| formula | functional | remark | reaction threshold energy from thermochemistry at 0 K [eV] |
|---|---|---|---|
| dissociative electron ionisation of an isolated HfH3 molecule giving neutral HfH2, H⁺ and 2 outgoing electrons | CCSD(T)//ωB97X-D3(BJ) | not checked against measurements | 16.73 |
| the gas-phase dissociative electron attachment e⁻ + SiMeEt → SiEt + CH3⁻ | PBE0-D3(BJ)//ωB97X-D3(BJ) | not checked against measurements | 3.14 |